DFT results

- YCu2Al3 [P6/mmm]: DFT-HSE06 second-order elastic constant C33 207.3 GPa, second-order elastic constant C44 85.42 GPa, Poisson's ratio (Voigt–Reuss–Hill average) 0.199, longitudinal wave speed c_L in a polycrystal 6.401 km/s, speed of sound (shear waves, polycrystal) 3.925 km/s, elastic Debye temperature θ_D 505.1 K
- WGeSi [P4/mmm]: DFT-PBEsol second-order elastic constant C33 463.0 GPa, second-order elastic constant C44 181.6 GPa, ħω_p (directional average) 2.868 eV, in-plane Drude plasma frequency 2.593 eV, c-axis Drude plasma frequency 3.350 eV, orientation-averaged ρλ product 38.44 10⁻¹⁶ Ω m²
- BaLaPd₂Sb₂ [P3̄m1]: DFT-r2SCAN second-order elastic constant C33 88.29 GPa, second-order elastic constant C44 27.84 GPa, Poisson's ratio (Voigt–Reuss–Hill average) 0.334, longitudinal wave speed c_L in a polycrystal 3.743 km/s, speed of sound (shear waves, polycrystal) 1.867 km/s, elastic Debye temperature θ_D 205.6 K
- Y₂HfN₃ [P3̄m1]: DFT-PBEsol second-order elastic constant C33 396.5 GPa, second-order elastic constant C44 161.3 GPa, Poisson's ratio (Voigt–Reuss–Hill average) 0.206, longitudinal wave speed c_L in a polycrystal 6.968 km/s, speed of sound (shear waves, polycrystal) 4.239 km/s, elastic Debye temperature θ_D 590.9 K